Computed values

We ran ensemble Monte Carlo (on r²SCAN's valleys corrected by HSE06) on Mg4ZnO5 (I4/m) (bands: hse06, direction: fastest, kelvin: 600, field: 100, length: 50) and found that its v_drift (electrons, F = 100 kV/cm, T = 600 K) is 0.40 10⁷ cm/s, its mean electron energy ⟨E⟩ (F = 100 kV/cm, T = 600 K) is 0.084 eV, its average electron transit velocity for the first 50 nm traveled in a 100 kV/cm field at 600 K is 0.38 10⁷ cm/s and its MC-simulated electron mobility μ_n along the applied field at T = 600 K is 44 cm²/(V s).